| Compound | Symmetry | System | Functional | Result |
|---|---|---|---|---|
| Ni3Fr2Te4(110) surface | Fmmm | thickness t = 5.7 Å | HISS | calculated smallest direct gap 0.466 eV |
| ordered Hf1.5Ti0.5CS | P3m1 | - | OFR2 | density of states within about 0.4 eV of the Fermi level 0.246 states/eV per atom |